First-principles data

* orthorhombic Ba₂InLaO₅ in Cmc2₁, electrons: HSE06 + SOC Seebeck coefficient at 300 K (doping 1e+18 per cm³) -379 μV/K, Seebeck coefficient at 300 K (doping 1e+19 per cm³) -191 μV/K, Seebeck coefficient at 300 K (doping 1e+20 per cm³) -58 μV/K
* monoclinic S₃SbY in P2₁/m, holes: HSE06 + SOC Seebeck coefficient at 300 K (doping 1e+18 per cm³) 456 μV/K, Seebeck coefficient at 300 K (doping 1e+19 per cm³) 262 μV/K, Seebeck coefficient at 300 K (doping 1e+20 per cm³) 105 μV/K, Seebeck coefficient at 300 K (doping 1e+21 per cm³) 36 μV/K
* rhombohedral Lu₆O₁₂W in R-3, electrons: r2SCAN + SOC (remark: The electrons are so heavy that they may hop rather than move in bands, which the calculation assumes) Seebeck coefficient at 300 K (doping 1e+18 per cm³) -738 μV/K, Seebeck coefficient at 300 K (doping 1e+19 per cm³) -540 μV/K, Seebeck coefficient at 300 K (doping 1e+20 per cm³) -340 μV/K, Seebeck coefficient at 300 K (doping 1e+21 per cm³) -135 μV/K
* Rb2Ba3Cu2Sb2S10 in C2/m, holes: r2SCAN + SOC (remark: The undoped crystal's own electrons and holes change the coefficient by 10 μV/K or more up to 10¹⁸ per cm³ at 900 K, and the second set's often at heavier doping and lower temperature too. Those values hang on the gap, and on giving electrons and holes the same relaxation time. r2SCAN usually makes a gap too narrow. HSE06 gives these bands a gap of 2.30 eV) Seebeck coefficient at 300 K (doping 1e+18 per cm³) 666 μV/K, Seebeck coefficient at 300 K (doping 1e+19 per cm³) 468 μV/K, Seebeck coefficient at 300 K (doping 1e+20 per cm³) 269 μV/K, Seebeck coefficient at 300 K (doping 1e+21 per cm³) 74 μV/K
* AgMgInSe3 in Cm, holes: r2SCAN + SOC (remark: The undoped crystal's own electrons and holes change the coefficient by 10 μV/K or more up to 10¹⁸ per cm³ at 600 K and up to 10¹⁹ at 900 K, and the second set's often at heavier doping and lower temperature too. Those values hang on the gap, and on giving electrons and holes the same relaxation time. r2SCAN usually makes a gap too narrow. HSE06 gives these bands a gap of 1.21 eV) Seebeck coefficient at 300 K (doping 1e+18 per cm³) 588 μV/K, Seebeck coefficient at 300 K (doping 1e+19 per cm³) 389 μV/K, Seebeck coefficient at 300 K (doping 1e+20 per cm³) 194 μV/K, Seebeck coefficient at 300 K (doping 1e+21 per cm³) 42 μV/K
* M-type lutetium tantalate, electrons: r2SCAN + SOC Seebeck coefficient at 300 K (doping 1e+18 per cm³) -661 μV/K, Seebeck coefficient at 300 K (doping 1e+19 per cm³) -463 μV/K, Seebeck coefficient at 300 K (doping 1e+20 per cm³) -268 μV/K, Seebeck coefficient at 300 K (doping 1e+21 per cm³) -100 μV/K
* orthorhombic red lead in Pbam, electrons: r2SCAN + SOC Seebeck coefficient at 300 K (doping 1e+18 per cm³) -480 μV/K, Seebeck coefficient at 300 K (doping 1e+19 per cm³) -284 μV/K, Seebeck coefficient at 300 K (doping 1e+20 per cm³) -116 μV/K, Seebeck coefficient at 300 K (doping 1e+21 per cm³) -33 μV/K
* MgBeSi2As4 in I-4, electrons: r2SCAN + SOC Seebeck coefficient at 300 K (doping 1e+18 per cm³) -398 μV/K, Seebeck coefficient at 300 K (doping 1e+19 per cm³) -215 μV/K, Seebeck coefficient at 300 K (doping 1e+20 per cm³) -115 μV/K, Seebeck coefficient at 300 K (doping 1e+21 per cm³) -44 μV/K
* La2O2(CN2) in P-3m1, holes: r2SCAN + SOC Seebeck coefficient at 300 K (doping 1e+18 per cm³) 815 μV/K, Seebeck coefficient at 300 K (doping 1e+19 per cm³) 616 μV/K, Seebeck coefficient at 300 K (doping 1e+20 per cm³) 418 μV/K, Seebeck coefficient at 300 K (doping 1e+21 per cm³) 215 μV/K
* orthorhombic Mg₃S₂Se in Immm, holes: HSE06 + SOC Seebeck coefficient at 300 K (doping 1e+18 per cm³) 579 μV/K, Seebeck coefficient at 300 K (doping 1e+19 per cm³) 381 μV/K, Seebeck coefficient at 300 K (doping 1e+20 per cm³) 187 μV/K, Seebeck coefficient at 300 K (doping 1e+21 per cm³) 47 μV/K
* orthorhombic vanadyl arsenate in Pnma, electrons: r2SCAN + SOC (remark: The electrons are so heavy that they may hop rather than move in bands, which the calculation assumes) Seebeck coefficient at 300 K (doping 1e+18 per cm³) -726 μV/K, Seebeck coefficient at 300 K (doping 1e+19 per cm³) -528 μV/K, Seebeck coefficient at 300 K (doping 1e+20 per cm³) -330 μV/K, Seebeck coefficient at 300 K (doping 1e+21 per cm³) -134 μV/K
* monoclinic Cu₂HgSeSnTe₃ in Cm, electrons: HSE06 + SOC Seebeck coefficient at 300 K (doping 1e+18 per cm³) -266 μV/K, Seebeck coefficient at 300 K (doping 1e+19 per cm³) -114 μV/K, Seebeck coefficient at 300 K (doping 1e+20 per cm³) -39 μV/K
* trigonal BiO₆ScTe in P-31c, holes: r2SCAN + SOC Seebeck coefficient at 300 K (doping 1e+18 per cm³) 430 μV/K, Seebeck coefficient at 300 K (doping 1e+19 per cm³) 237 μV/K, Seebeck coefficient at 300 K (doping 1e+20 per cm³) 82 μV/K, Seebeck coefficient at 300 K (doping 1e+21 per cm³) 48 μV/K
* orthorhombic scandium vanadate in Cmcm, electrons: r2SCAN + SOC Seebeck coefficient at 300 K (doping 1e+18 per cm³) -527 μV/K, Seebeck coefficient at 300 K (doping 1e+19 per cm³) -331 μV/K, Seebeck coefficient at 300 K (doping 1e+20 per cm³) -151 μV/K, Seebeck coefficient at 300 K (doping 1e+21 per cm³) -58 μV/K
* orthorhombic molybdenum diphosphide in Cmc2₁, holes: r2SCAN + SOC (remark: The undoped crystal's own electrons and holes change the coefficient by 10 μV/K or more up to 10²¹ per cm³ at 300 K, up to 10²¹ at 600 K and up to 10²¹ at 900 K, and the second set's often at heavier doping and lower temperature too. Those values, of which some even have their sign reversed, hang on the overlap, and on giving electrons and holes the same relaxation time. r2SCAN can close a real gap. HSE06 gives these bands no gap) Seebeck coefficient at 300 K (doping 1e+18 per cm³) 1 μV/K, Seebeck coefficient at 300 K (doping 1e+19 per cm³) 1 μV/K, Seebeck coefficient at 300 K (doping 1e+20 per cm³) 1 μV/K, Seebeck coefficient at 300 K (doping 1e+21 per cm³) 1 μV/K
* rhombohedral platinum diselenide in R-3m, holes: r2SCAN + SOC (remark: The undoped crystal's own electrons and holes change the coefficient by 10 μV/K or more up to 10¹⁹ per cm³ at 600 K and up to 10²⁰ at 900 K, and the second set's often at heavier doping and lower temperature too. Those values, of which some even have their sign reversed, hang on the gap, and on giving electrons and holes the same relaxation time. r2SCAN usually makes a gap too narrow. HSE06 gives these bands a gap of 0.76 eV) Seebeck coefficient at 300 K (doping 1e+18 per cm³) 592 μV/K, Seebeck coefficient at 300 K (doping 1e+19 per cm³) 394 μV/K, Seebeck coefficient at 300 K (doping 1e+20 per cm³) 199 μV/K, Seebeck coefficient at 300 K (doping 1e+21 per cm³) 54 μV/K
* rhombohedral antimony selenide in R-3c, holes: r2SCAN + SOC (remark: The undoped crystal's own electrons and holes change the coefficient by 10 μV/K or more up to 10¹⁸ per cm³ at 300 K, up to 10¹⁹ at 600 K and up to 10²⁰ at 900 K, and the second set's often at heavier doping and lower temperature too. Those values, of which some even have their sign reversed, hang on the gap, and on giving electrons and holes the same relaxation time. r2SCAN usually makes a gap too narrow. HSE06 gives these bands a gap of 0.30 eV) Seebeck coefficient at 300 K (doping 1e+18 per cm³) 43 μV/K, Seebeck coefficient at 300 K (doping 1e+19 per cm³) 142 μV/K, Seebeck coefficient at 300 K (doping 1e+20 per cm³) 39 μV/K
* orthorhombic NbRh₂Sb₂Y in Pmn2₁, holes: r2SCAN + SOC (remark: The undoped crystal's own electrons and holes change the coefficient by 10 μV/K or more up to 10¹⁸ per cm³ at 600 K and up to 10¹⁹ at 900 K, and the second set's often at heavier doping and lower temperature too. Those values hang on the gap, and on giving electrons and holes the same relaxation time. HSE06 gives these bands a gap of 1.07 eV) Seebeck coefficient at 300 K (doping 1e+18 per cm³) 514 μV/K, Seebeck coefficient at 300 K (doping 1e+19 per cm³) 317 μV/K, Seebeck coefficient at 300 K (doping 1e+20 per cm³) 131 μV/K, Seebeck coefficient at 300 K (doping 1e+21 per cm³) 56 μV/K
* monoclinic Cl₈Hg₂PdRb₂ in C2/m, holes: r2SCAN + SOC (remark: The holes are so heavy that they may hop rather than move in bands, which the calculation assumes) Seebeck coefficient at 300 K (doping 1e+18 per cm³) 712 μV/K, Seebeck coefficient at 300 K (doping 1e+19 per cm³) 514 μV/K, Seebeck coefficient at 300 K (doping 1e+20 per cm³) 315 μV/K, Seebeck coefficient at 300 K (doping 1e+21 per cm³) 108 μV/K
* SrYAgS3 in C2/m, electrons: HSE06 + SOC Seebeck coefficient at 300 K (doping 1e+18 per cm³) -400 μV/K, Seebeck coefficient at 300 K (doping 1e+19 per cm³) -210 μV/K, Seebeck coefficient at 300 K (doping 1e+20 per cm³) -68 μV/K
* orthorhombic AuBaLaS₂Se in Cmcm, holes: r2SCAN + SOC Seebeck coefficient at 300 K (doping 1e+18 per cm³) 525 μV/K, Seebeck coefficient at 300 K (doping 1e+19 per cm³) 332 μV/K, Seebeck coefficient at 300 K (doping 1e+20 per cm³) 170 μV/K, Seebeck coefficient at 300 K (doping 1e+21 per cm³) 63 μV/K
* tetragonal Bi₂CdSr in I4/mmm, electrons: r2SCAN + SOC (remark: The undoped crystal's own electrons and holes change the coefficient by 10 μV/K or more up to 10²⁰ per cm³ at 300 K, up to 10²⁰ at 600 K and up to 10²¹ at 900 K, and the second set's often at heavier doping and lower temperature too. Those values hang on the overlap, and on giving electrons and holes the same relaxation time. r2SCAN can close a real gap. HSE06 gives these bands no gap) Seebeck coefficient at 300 K (doping 1e+18 per cm³) -90 μV/K, Seebeck coefficient at 300 K (doping 1e+19 per cm³) -90 μV/K, Seebeck coefficient at 300 K (doping 1e+20 per cm³) -84 μV/K, Seebeck coefficient at 300 K (doping 1e+21 per cm³) -19 μV/K
* orthorhombic AuLaS₃Sr in Cmcm, electrons: HSE06 + SOC Seebeck coefficient at 300 K (doping 1e+18 per cm³) -356 μV/K, Seebeck coefficient at 300 K (doping 1e+19 per cm³) -186 μV/K, Seebeck coefficient at 300 K (doping 1e+20 per cm³) -108 μV/K, Seebeck coefficient at 300 K (doping 1e+21 per cm³) -39 μV/K
* triclinic Al₂Ca₂MgO₁₂Si₃ in P1, electrons: r2SCAN + SOC Seebeck coefficient at 300 K (doping 1e+18 per cm³) -392 μV/K, Seebeck coefficient at 300 K (doping 1e+19 per cm³) -203 μV/K, Seebeck coefficient at 300 K (doping 1e+20 per cm³) -63 μV/K